| formula | space group | system | method | remark | result |
|---|---|---|---|---|---|
| Re (rhenium) | P63/mmc | Rh replacing Re at the I2 fault, (0001) plane, | RPBE on r²SCAN geometries | not checked against measurements | segregation energy (on the site nearest the fault plane, negative if bound) 0.193 eV; segregation energy (on the lowest site near the fault, negative if bound) -0.010 eV |
| Cu (copper) | Fm-3m | Cu-site Fe at the (111) ESF | r2SCAN | not checked against measurements; an electronic state is unsure | segregation energy (on the site nearest the fault plane, negative if bound) -0.008 eV |
| Ru (ruthenium) | P63/mmc | substitutional Se solute on the Ru site at the (0001) growth fault (I1) | RPBE on r²SCAN geometries | not checked against measurements; the reference site may not be converged | segregation energy (on the site nearest the fault plane, negative if bound) -0.446 eV |
| CdS | P63mc | Ag on Cd's site at the I2 stacking fault on (0001), charge -1 | HSE06 on r²SCAN geometries | not checked against measurements | segregation energy (on the site nearest the fault plane, negative if bound, from the side of the polar fault on which the guest's energy is lower) 0.023 eV; segregation energy (on the lowest site near the fault, negative if bound, from the side of the polar fault on which the guest's energy is lower) -0.002 eV |
| SiC (silicon carbide) | P63mc | Sb_Si at a single Shockley stacking fault (1SSF) of type (4,2) on (0001), 6H polytype, Zhdanov numbers counted towards the Si face, charge +1 | r2SCAN | not checked against measurements | segregation energy (on the site nearest the fault plane, negative if bound, from the side of the polar fault on which the guest's energy is lower) 0.058 eV; segregation energy (on the lowest site near the fault, negative if bound, from the side of the polar fault on which the guest's energy is lower) 0.007 eV |
| In_Si in δ-Ni2Si(100) (Ni termination, depth 3.1 Å) | - | axes b < a < c | rev-vdW-DF2 | this method missed its lab check on pure metals | segregation energy (from the like site 3.5 Å deep, negative if this site is favored) 0.09 eV |
| W (tungsten) | Im-3m | Mo_W at the unstable stacking fault along the 1/2[11-1] slip path on (112) | RPBE on r²SCAN geometries | not checked against measurements | segregation energy (on the site nearest the fault plane, negative if bound) -0.066 eV |
| Si (silicon) | Fd-3m | hydrogen interstitial at an intrinsic-type stacking fault with (111) fault plane, charge +1 | r²SCAN (VASP) | not checked against measurements | segregation energy (on the lowest site in the fault, negative if bound) -0.036 eV |
| InP (indium phosphide) | F-43m | Cd_In at the (110) APB, after sliding sideways from the ideal structure, charge -1 | HSE06 on r²SCAN geometries | not checked against measurements; the reference site may not be converged | segregation energy (on the site nearest the fault plane, negative if bound) 0.173 eV; segregation energy (on the lowest site near the fault, negative if bound) -0.078 eV |
| Al3Sc (scandium trialuminide) | Pm-3m | Pd_Al at the (111) APB, with a shift of 1/2[1-10] | PBEsol on rescaled r²SCAN geometries (VASP) | not checked against measurements | segregation energy (on the site nearest the fault plane, negative if bound) 0.241 eV; segregation energy (on the lowest site near the fault, negative if bound) 0.134 eV |
| CdTe (cadmium telluride) | F-43m | hydrogen interstitial at an intrinsic-type stacking fault with (111) fault plane, charge +1 | PBEsol on r²SCAN geometries | not checked against measurements | segregation energy (on the lowest site in the fault, negative if bound, from the side of the polar fault on which the guest's energy is lower) -0.023 eV |
| Rh (rhodium) | Fm-3m | W_Rh at the (111) CTB | PBEsol on r²SCAN geometries | not checked against measurements | segregation energy (on the site nearest the fault plane, negative if bound) -0.060 eV; segregation energy (on the lowest site near the fault, negative if bound) -0.098 eV |
| AlN (aluminum nitride) | P63mc | Si replacing Al at the I2 fault, (0001) plane,, charge +1 | HSE06 on r²SCAN geometries | not checked against measurements | segregation energy (on the site nearest the fault plane, negative if bound, from the side of the polar fault on which the guest's energy is lower) 0.285 eV; segregation energy (on the lowest site near the fault, negative if bound, from the side of the polar fault on which the guest's energy is lower) 0.005 eV |
| RuAl (ruthenium aluminide) | Pm-3m | Ge_Al at the (110) APB, with a shift of 1/2[1-11], after sliding sideways from the ideal structure | PBEsol on r²SCAN geometries | not checked against measurements | segregation energy (on the site nearest the fault plane, negative if bound) 0.127 eV; segregation energy (on the lowest site near the fault, negative if bound) 0.014 eV |
| Ir (iridium) | Fm-3m | Cr_Ir at the unstable stacking fault along the 1/6[11-2] slip path on (111) | RPBE on r²SCAN geometries | not checked against measurements | segregation energy (on the site nearest the fault plane, negative if bound) 0.079 eV; segregation energy (on the lowest site near the fault, negative if bound) -0.102 eV |
| NiAl (nickel monoaluminide) | Pm-3m | Ru_Al at the (112) APB, with a shift of 1/2[11-1] | r2SCAN | not checked against measurements; may be too low, as whole planes slid | segregation energy (on the site nearest the fault plane, negative if bound) -0.971 eV |
| AlSb (aluminum antimonide) | F-43m | Be_Al at the (111) intrinsic stacking fault, charge -1 | HSE06 on r²SCAN geometries (VASP) | not checked against measurements; uncertain by about 0.005 eV from the potential step across the fault | segregation energy (on the site nearest the fault plane, negative if bound, from the side of the polar fault on which the guest's energy is lower) 0.032 eV; segregation energy (on the lowest site near the fault, negative if bound, from the side of the polar fault on which the guest's energy is lower) 0.014 eV |
| InN (indium nitride) | P63mc | substitutional Ga solute on the In site at the (0001) growth fault (I1), charge 0 | PBEsol on r²SCAN geometries | not checked against measurements | segregation energy (on the site nearest the fault plane, negative if bound) 0.013 eV; segregation energy (on the lowest site near the fault, negative if bound) 0.000 eV |
| Ag (silver) | Fm-3m | Ta_Ag at the unstable stacking fault along the 1/6[11-2] slip path on (111) | r2SCAN | not checked against measurements | segregation energy (on the site nearest the fault plane, negative if bound) 0.077 eV; segregation energy (on the lowest site near the fault, negative if bound) 0.006 eV; change in the fault energy per 1% of sites (estimated for a dilute random solution) 4.3 mJ/m² |
| InAs | F-43m | Cd on In's site at the coherent twin boundary on (111), a rotation twin, charge -1 | HSE06 on r²SCAN geometries | not checked against measurements | segregation energy (on the site nearest the fault plane, negative if bound, from the side of the polar fault on which the guest's energy is lower) 0.001 eV; segregation energy (on the lowest site near the fault, negative if bound, from the side of the polar fault on which the guest's energy is lower) -0.001 eV |
| Mo (molybdenum) | Im-3m | P_Mo at the unstable stacking fault along the 1/2[1-11] slip path on (110) | RPBE on r²SCAN geometries | not checked against measurements; the reference site may not be converged | segregation energy (on the site nearest the fault plane, negative if bound) -0.914 eV |
| substitutional Zn at the Co site 0.1 Å below the Co/Si-terminated CoSi(100) surface | - | - | RPBE on rescaled rev-vdW-DF2 geometries | the same calculation in rev-vdW-DF2 missed its lab check on pure metals | segregation energy (from the like site 4.3 Å deep, negative if this site is favored) -1.49 eV |
| WSi2 (tungsten disilicide) | I4/mmm | Si-site Al at a (110) planar stacking fault (SF), with a shift of 1/4[1-11] | PBEsol on r²SCAN geometries | not checked against measurements | segregation energy (on the site nearest the fault plane, negative if bound) -0.171 eV |
| GaN (gallium nitride) | P63mc | substitutional Si solute on the Ga site at the (0001) growth fault (I1), charge +1 | HSE06 on r²SCAN geometries | not checked against measurements | segregation energy (on the site nearest the fault plane, negative if bound, from the side of the polar fault on which the guest's energy is lower) 0.002 eV; segregation energy (on the lowest site near the fault, negative if bound, from the side of the polar fault on which the guest's energy is lower) -0.004 eV |